[hybrid DFT (HSE06)] FeNb2B2 [P4/mbm], substitutional Ni on the Fe site (Ni_{Fe}), substitution level 1/6 (remark: doubtful): energy of substitution = 0.11 eV
[DFT-PBEsol] ZnBeTe2 [Cm], substitutional Al on the Zn site (Al_{Zn}) (site 2 of 2), substitution level 1/8 (remark: doubtful: it relaxed to a cell whose proportions differ from the given one's by over 8%): energy of substitution = 1.46 eV